1. free-standing (001) slab of antipolar orthorhombic (Pbca) HfO2 with 6 cation layers, indexed on a 10.0 × 5.2 × 5.0 Å cell, bare, doped with 1 La for Hf and 1 interstitial H per 52 Å² cell, dopants in the outermost cation layer: one-shot HSE06 on r²SCAN+rVV10 orbitals and geometries (remark: not checked against measurements; the k-mesh can miss a band edge) IE (dopant-side face) 6.45 eV, far-side ionization potential (IP) 7.84 eV, electron affinity of the surface near the dopants 1.27 eV, far-side electron affinity 2.67 eV, theoretical band gap Eg (counting any surface states) 5.17 eV
2. AlEt3 adsorbed on W(110), with half a layer of O in threefold hollows (2×1), coverage 0.88 per nm², reacted: split into AlC4H10 (on O) and C2H5 (on W), 1 Al-C bond opened: r²SCAN+rVV10 (remark: not checked against measurements; counts from the monomer, though the vapour can be largely dimers; other products may be lower) E_ads for reactive adsorption from the gas phase (negative if exothermic) -2.75 eV
3. B4 ZnO, nearest-neighbor Ag_Zn–S_O pair, charge 0, nearly C3v symmetry, local vibrational mode: the 2nd highest of 3, in a phonon gap: r2SCAN proportion of the vibrational mode's kinetic energy localised on the sulfur of the defect 0.74, fraction of the mode's kinetic energy on a Zn atom 2.26 Å from the defect's S atom (larger fraction of 2 such atoms) 0.11, lower of the kinetic energy distribution (KED) fractions for the 2 zinc atoms 2.26 Å from the defect's sulfur 0.10, angle between the c axis and the displacement of the defect S atom 85 degrees
4. an In vacancy with added 3 H near the interface of amorphous HfO2 on amorphous In2O3, 3.0 Å into the amorphous In2O3 from interface 1: HSE06 (remark: one site in one model; the glass itself may hold the carrier; includes a wider rearrangement of the stack; an unsure charge correction; this method missed its lab check) defect level (+6/+2) above EV of a-In2O3 1.32 eV
5. pristine (0001) facet of alpha-Al2O3, band of the Si-O stretch of O bonded to three Al and Si (mixed with the symmetric Al-O stretch of O bonded to three Al and Si; one mode per cell) at the reacting site after the step SiMe2(NMe2)2 → SiMe2(NMe2)* + NMe2*, 1.4 nm² cell: r²SCAN+rVV10 (remark: not checked against measurements; other bonds also changed, which the equation doesn't show; the product may have lower forms) IR intensity per cell with the field normal to the surface 85 km/mol
6. gas-phase dissociative ionization e⁻ + CoCp(CO)(NCMe) → CoCp(NCMe)⁺ (rearranged) + CO + 2 e⁻, NCMe: acetonitrile: ωB97M-V//ωB97X-D3(BJ) (remark: not checked against measurements; a ground state's spin is unsure) 0 K thermochemical limit for the reaction 6.47 eV
7. amorphous SiO2 with 1.4 free OH groups per square nanometre, reaction Si* + 4 Htfac(g) → Si vacancy holding 4 H + Si(tfac)4(g) (tfac = trifluoroacetylacetonate) at a top Si atom (originally bonded to 4 O), 1.45 nm² cell: RPBE//r²SCAN+rVV10 (remark: r2SCAN+rVV10 missed its lab check on which materials etch; a state may be metastable; another Si also takes a fifth neighbour, which the equation doesn't show; one patch of a glass that a learned potential made; the site is in a strained three-membered ring; the surface is metastable, as it has a lower form) overall reaction energy per removed atom 0.99 eV
8. Al GB diffusion, Σ5 (001) twist boundary in fcc Cu: PBEsol (remark: the same calculation in r2SCAN missed its lab check; may depend on the cell's width) Q ∥ [-130] (incl. any defect formation) 0.92 eV, activation energy in the easiest direction minus the bulk value -1.06 eV, lowest grain-boundary diffusion activation energy relative to bulk, including the segregation energy -1.19 eV
9. Ge(111), with one H on each top Ge atom, etch step (*Ge)GeF3 + F(g) → *Ge• + GeF4(g) (F• breaking the last Ge-Ge back bond; once the site has reacted with 2 HF), 1.25 nm² cell: rev-vdW-DF2//r²SCAN+rVV10 (remark: r2SCAN+rVV10 missed its lab check on barriers; its electronic state is in doubt; no saddle was found; semilocal DFT tends to lower or remove radicals' barriers) Ea,overall (largest rise from any state to a later one, incl. desorption) 0.23 eV
10. amorphous InZnO_x (In/Zn = 5/1), In atom (bonded to 5 O; 3.50 Å from the defect) at an O vacancy (charge 0; the missing O was bonded to 2 In and 1 Zn; nearest metals In at 1.2 Å, In at 2.1 Å, Zn at 2.2 Å, Zn at 3.1 Å and In at 3.4 Å): r2SCAN (remark: such values missed their lab check, which had only other elements; a learned potential made the glass) ¹¹⁵In C_Q -228 MHz, asymmetry parameter of the nuclear quadrupole interaction 0.55
11. gaseous Ru(CH3N(CH3)NH)F4: ωB97X-D3(BJ) (remark: spin-contaminated; a ground state's spin is unsure) dipole moment μ 9.82 D
12. GaSb (F-43m) with C on 1.56% of the Ga sites (2.7×10²⁰ cm⁻³), periodic array of neutral dopants, at the undoped r2SCAN+rVV10 lattice, no spin-orbit coupling: r2SCAN (remark: not checked against measurements; one dopant per cell can't show mixed charge states) free carriers per dopant in the host bands 0.00
13. an O vacancy with added 2 H near the interface of amorphous SiO2 on β-Ga2O3(-201), 1.0 Å into the β-Ga2O3 from interface 1: HISS (remark: one site in one model; includes a wider rearrangement of the stack; its depth differs with its charge; the same calculation in HSE06 missed its lab check) thermodynamic transition level ε(+2/0) relative to the β-Ga2O3 VBM 3.94 eV
14. monoclinic HfO2 [P21/c, no. 14], nearest-neighbor S_O–H_i pair, on the O site with 3 Hf neighbours at a mean 2.08 Å, net spin 1 μB at charge 0 and 0 μB at charge -1: HISS (remark: one charge is never the lowest (negative U); such values missed their lab check) emission FWHM at 0 K for electron capture in charge state 0 0.63 eV
15. Si-N bond breaking by H2O (aqueous, Si3N4 cluster model Si(OH)3-NHSiH3), 6 further explicit waters, in pure water, associative path: ωB97M-V/C-PCM//B3LYP-D4 (remark: this method missed its lab check; ωB97M-V's Si-N barriers are far below those from measured etch rates) Gibbs free energy of activation ΔG‡ at 25 °C for the greatest climb from the reactants or any previously reached minimum 78.4 kJ/mol, log10 of the reaction rate per bond in 1/s from the Eyring equation for pure water at 25 °C -0.9
16. tetragonal SrTiO3 [I4/mcm, no. 140], point defect Tc_Ti, charge 0, spin 3/2, about C1 symmetry, nucleus: Tc with 6 O at 1.97 to 2.00 Å, part of the defect and with the most spin: HSE06 (remark: not checked against measurements; some of the distortion may be the host's own; the sign means little, as η is near 1) eQV_zz/h for the technetium-99 nucleus 1.12 MHz, nuclear quadrupole coupling asymmetry η 0.97
17. Al-doped m-ZrO2 (P21/c, 6.25% cation substitution, 1.56% of O sites vacant for charge compensation, dopants filling successive cation planes normal to the polar-phase c axis), stress-free, Zr30Al2O63 cell: r2SCAN (remark: not checked against measurements) energy above the polar orthorhombic phase (Pca2_1) -40.0 meV per formula unit
18. subsurface interstitial O under the Ni/Si-terminated NiSi(010) surface, axes b < a < c, the most weakly bound atom of an adsorbed layer of 5.2 O atoms/nm² (3 per cell), with the others left on the surface, most stable site up to 2.15 Å deep: r²SCAN+rVV10 on rescaled rev-vdW-DF2 geometries (remark: the same calculation in rev-vdW-DF2 missed its lab check on pure metals; a whole plane shifted sideways, so it may depend on the slab's size; metastable, as a structure with a displaced host atom lies lower) ΔE relative to on-surface O 2.01 eV
19. an O vacancy with added S near the interface of amorphous HfO2 on amorphous InGaZnO4, 0.8 Å into the amorphous InGaZnO4 from interface 1: HISS (remark: one site in one model; a metastable level in HSE06; the glass itself may hold the carrier; the passivant doesn't stay bonded at the defect; includes a wider rearrangement of the stack; an unsure charge correction; the same calculation in HSE06 missed its lab check) defect level (+6/+5) above EV of a-InGaZnO4 2.82 eV
20. WCl6 on the Si-terminated tetragonal WSi2(112) surface at an initial I coverage of 4.8 atoms/nm², 1.24 nm² cell: optB88-vdW//rev-vdW-DF2 (remark: the same calculation in rev-vdW-DF2 missed its lab check on clean surfaces; the layer rearranges into a higher form than its reference, and a lower one may exist; an adsorbed state may be short-lived; it binds differently on the clean surface) coverage-induced change in adsorption energy from the clean surface (positive if weaker) 1.79 eV
21. reaction Ru(EtCp)2* → Ru(cyclo[C(CH2CH3)CCHCHCH])(EtCp)* + H* on Ru(10-15) precovered with 1.2 (EtCp) per nm², 1.69 nm² cell: harmonic transition-state theory on RPBE//rev-vdW-DF2 (remark: may be too fast, as any rise to the separated fragments isn't counted) log10 of the reactive sticking coefficient at 300 °C, neglecting site blocking by the layer -13.4
22. beryllium- and hafnium-codoped wurtzite GaN, with 16.7% and 16.7% of cation sites occupied, respectively, stress-free, one quasi-random Ga32Be8Hf8N48 cell: r2SCAN (remark: the same calculation in r2SCAN+rVV10 missed its lab check) high-frequency relative permittivity ε∞ perpendicular to c 5.70, ε∞ (E ∥ c) 5.89
23. zinc-blende GaP [F-43m, no. 216], nearest-neighbor N_P–Vac_Ga pair, charge -2, spin 1/2, about C1 symmetry, nucleus: Ga with 4 P at 2.34 to 2.38 Å, 2.34 Å from the atom with the most spin: PBEsol on HSE06 geometries (remark: the isotropic part lacks core polarization) Fermi contact term for ⁶⁹Ga -20.5 MHz, ⁶⁹Ga anisotropic hyperfine parameter b (A∥ = a + 2b) 1.49 MHz
24. gas-phase ion-pair formation e⁻ + Zr(OMe)4(NHMe2) → Zr(OMe)4⁻ + HNMe2⁺ + e⁻: r²SCAN-D4//ωB97X-D3(BJ) (remark: not checked against measurements) 0 K thermochemical limit for the reaction 8.99 eV
25. a-InGaZnO (In:Ga:Zn = 2:3:1), O atom (neighbours Ga at 1.89 Å (which has 5 O), Zn at 2.12 Å (5 O), In at 2.24 Å (6 O), In at 2.33 Å (6 O)), defect-free, quenched sample 3, 1 eV broadening, energy scale calibrated to ZnO's measured peak: LAK with a full core hole on r²SCAN geometries (remark: not checked against measurements; a learned potential made the glass) O K-edge XANES peak height (absolute cross section, peak 1 of 2) 1.02 Mb, σ_peak (O K-edge, 2nd of 2 peaks) 0.98 Mb
26. the second transition state in the aqueous oxidation of the Si-Ge bond of SiH2(OH)-GeH3 (a cluster model of SiGe) by H2SO5, 3 further explicit waters, etchant at 1 mol/L, its parts already together, multistep oxidation; at this point: Si-O forms, Ge-O forms, Si-Ge breaks, O-O breaks and H transfer: B3LYP-D4/C-PCM Si(central)–Ge(leaving) bond length 2.490 Å, imaginary frequency magnitude 486 cm^-1, incipient Si–O bond length 2.870 Å, angle of the bond being formed to the leaving-group bond 104 degrees
27. a-InGaZnO (In:Ga:Zn = 4:1:1), Zn atom (bonded to 5 O; to 6 O without the defect; 2.55 Å from the defect) at an O vacancy with one H 3.7 Å away (charge -1; as H on metal; the missing O was bonded to 4 In; the metals nearest to the vacant site are Ga at 1.7 Å, In at 1.7 Å, In at 1.8 Å, In at 3.2 Å and Zn at 3.6 Å): LAK on r²SCAN geometries (remark: such values missed their lab check; a learned potential made the glass; it may ionize in a larger cell; metals trap two of the electrons, and in HSE06 such forms are almost never as stable as charge +1) ⁶⁷Zn quadrupolar coupling constant C_Q 18.4 MHz
28. Ag solute at the fcc Rh Σ5 (001) twist boundary, substituting for Rh, 2.77 solute atoms per nm²: PBEsol + Landauer transport (remark: the same calculation in r2SCAN missed its lab check on pure metals' clean boundaries; may not be converged) impurity-induced excess boundary resistance (resistance × area) 0.087 fΩ m², specific resistance (resistance × area) 0.509 fΩ m², average reflection probability R 54.6 %, area-normalised Landauer conductance, G/A 1.073 ×10¹⁵ S/m²
29. the reaction Ti(C6H6)2(g) + SiH3CH3(g) → TiSi(s) + 19/9 C6H6(g) + 2 H2(g) + 1/3 CH4(g): CCSD(T) with measured sublimation enthalpies and rev-vdW-DF2's formation energy of the solid ΔHr at 298 K -1.20 eV
30. clean Pd(111) surface, Ru atom (bonded to 4 O) of intact adsorbed RuO4, coverage 0.95 per nm²: r²SCAN ΔSCF on r²SCAN+rVV10 geometries (remark: its lab check passed, but had no case like this; its calibration, in a metal, may not carry over; less sure for a transition metal in a compound) EB(Ru 3d5/2) (EF = 0, calibrated to one experimental line) 283.00 eV
31. WC [P-6m2], interstitial P, most stable site, P takes a site of C and pushes that atom out, P next to 6 W and 9 C, host C displaced off the lattice sites: r2SCAN d_min(P-W) 2.32 Å, d_min(P-C) 2.86 Å, P offset from the closest perfect-lattice C position (a vacancy) 0.06 Å
32. O vacancy with 2 H atoms added near the interface between SiO2 and the polar faces of GaN, 1.4 Å into the amorphous SiO2 from interface 2, the N face, (000-1), of GaN against SiO2: HSE06 (remark: one site in one model; includes a wider rearrangement of the stack; this method missed its lab check) trap energy ET − EV for the +2/0 transition, with respect to the GaN valence band 2.44 eV